Calculations on V_Zr^0 (site 3 of 3) in Zr4CN3 [P4/mmm] (referenced to the elemental phases, 32 atoms per supercell, biaxial ε∥ = +2.4% in (001)) with DFT (r2SCAN) (remark: doubtful) yield a defect formation enthalpy ΔHf of 4.60 eV.
Calculations on V_Te^0 in altaite (PbTe) (supercell size: 32 atoms, chemical potential limit: Pb-rich) with MACE-MPA-0 (machine-learned potential) yield a defect formation enthalpy ΔHf of 0.81 eV.
With MACE-MPA-0 (machine-learned potential), we obtain for Nb_W^0 (site 3 of 3) in W3NbS8 [Pmm2] (vs. pure elements, 24 atoms/cell) (remark: doubtful: it includes the strain energy of another functional's geometry) a defect formation enthalpy ΔHf of -0.40 eV.
Calculations on V_N^0 (site 1 of 6) in Al2Ga3InN6 [P3m1] (vs. pure elements, 36 atoms/cell) with DFT-PBEsol (remark: doubtful: it includes the strain energy of another functional's geometry) yield a defect formation enthalpy ΔHf of 3.61 eV.
With MACE-MPA-0 (machine-learned potential), we obtain for V_Mg^0 (site 2 of 2) in Mg2GeO4 [P-3m1] (vs. pure elements, 28 atoms/cell) a defect formation enthalpy ΔHf of 9.41 eV.
Calculations on a neutral Ru vacancy in TiRuO4 [P-421m] (24-atom cell, from the pure elements) with DFT (r2SCAN) yield a defect formation enthalpy ΔHf of 4.98 eV.
With SevenNet-0 (machine-learned potential), we obtain for V_Mo^0 (site 2 of 2) in RuMo2N3 [Cc] (vs. pure elements, 36 atoms/cell) a defect formation enthalpy ΔHf of 0.55 eV.
Calculations on S_i^0 in Hg2CdS3 [P3m1] (vs. pure elements, 24 atoms/cell) with DFT (LDA) yield a defect formation enthalpy ΔHf of 1.30 eV.
With SevenNet-l3i5 (machine-learned potential), we obtain for a neutral Cd-on-Zn antisite (site 3 of 3) in CdZnO2 [P3m1] (36-atom cell, from the pure elements) a defect formation enthalpy ΔHf of 0.69 eV.
Calculations on a neutral Al vacancy in ScInAlN3 [P3m1] (24-atom cell, from the pure elements) with MACE-MPA-0 (machine-learned potential) yield a defect formation enthalpy ΔHf of 5.89 eV.
With SevenNet-l3i5 (machine-learned potential), we obtain for V_Si^0 in PbHgPt10Si2 [Pmmm] (vs. pure elements, 28 atoms/cell) a defect formation enthalpy ΔHf of 3.75 eV.
Calculations on a neutral Mo vacancy in CrMoCN [P-6m2] (32-atom cell, from the pure elements) with DFT (r2SCAN) yield a defect formation enthalpy ΔHf of 2.69 eV.
Calculations on V_Bi^0 in a sheet of ScBiSeTe2 (vs. pure elements, 20 atoms/cell) with DFT-PBEsol yield a defect formation enthalpy ΔHf of 1.62 eV.
Calculations on V_S^0 (site 1 of 4) in 6R-TaS2 (supercell size: 24 atoms, chemical potential limit: Ta-rich) with vdW-DF (remark: doubtful: it includes the strain energy of another functional's geometry) yield a defect formation enthalpy ΔHf of 1.61 eV.
With MACE-MPA-0 (machine-learned potential), we obtain for V_P^0 (site 2 of 4) in GaIn5P4As2 [P1] (vs. pure elements, 24 atoms/cell) a defect formation enthalpy ΔHf of 1.80 eV.
Calculations on V_Sb^0 in Au3La2Sb [Pmm2] (+1% biaxial strain in the (001) plane of the ordered structure, 24-atom supercell, referenced to the pure elements) with WC (remark: doubtful: it includes the strain energy of another functional's geometry) yield a defect formation enthalpy ΔHf of 2.25 eV.
With r2SCAN+D3(BJ), we obtain for a neutral N vacancy (site 2 of 2) in β-Ge3N4 [P63/m] (28-atom cell, N-rich) (remark: doubtful: it includes the strain energy of another functional's geometry) a defect formation enthalpy ΔHf of 3.17 eV.
With SevenNet-l3i5 (machine-learned potential), we obtain for V_Na^0 (site 1 of 2) in low-temperature Ti3Na2Cl8 (vs. pure elements, 26 atoms/cell) a defect formation enthalpy ΔHf of 1.04 eV.
Calculations on a neutral S-on-Se antisite (site 2 of 3) in Nb2W2S5Se3 [P3m1] (48-atom cell, from the pure elements) with DFT (LDA) (remark: doubtful: it includes the strain energy of another functional's geometry) yield a defect formation enthalpy ΔHf of -0.60 eV.
Calculations on a neutral Sb-on-As antisite in Na2Zn2AsSb [P4mm] (24-atom cell, from the pure elements) with PET-OMat-S (machine-learned potential) yield a defect formation enthalpy ΔHf of 0.30 eV.
With DFT-PBE, we obtain for V_Ag^0 in PbAg [Pm-3m] (supercell size: 32 atoms, chemical potential limit: Ag-rich) a defect formation enthalpy ΔHf of 0.04 eV.
Calculations on a neutral O vacancy (site 1 of 6) in InGa3O6 [Cm] (30-atom cell, from the pure elements) with TPSS (remark: doubtful: it includes the strain energy of another functional's geometry) yield a defect formation enthalpy ΔHf of 4.12 eV.
With DFT-PBEsol, we obtain for V_Ta^0 in anti-CdI2-type Ta2C (supercell size: 27 atoms, chemical potential limit: Ta-rich) a defect formation enthalpy ΔHf of 5.41 eV.
Calculations on V_N^0 (next to 3 Ge and 1 Si) in Ge3Si3N8 [R-3m] (vs. pure elements, 28 atoms/cell) with DFT-PBE yield a defect formation enthalpy ΔHf of 3.30 eV.